Simulation summary

r²SCAN+rVV10 gives SiH3(NMe2) adsorbed on AlN(10-10), with one F on each top Al and one H on each top N (coverage 1.08 per nm², intact) a min. nonbonded d(H···H), adsorbate-surface of 2.09 Å, a largest change in Si-H bond length on adsorption of 0.023 Å and a largest change in Si-N bond length on adsorption of -0.012 Å.